Calculated properties

Crystal	Theory	Enthalpy of formation [eV/atom]
CoO₂Pt delafossite	r2SCAN+U	-1.01